Computed values

ZB InP, Mg_In–P_In complex, q = +1, point group Cs by HSE06 at r2SCAN's lattice (remark: further local modes may be missing) → interatomic distance d_P–P from the defect P, averaged over 4 adjacent P atoms (single-k-point calculation, 64-site supercell) 2.258 Å, average Mg–P bond length (3 bonds of the defect Mg, 64-site supercell, single k-point) 2.518 Å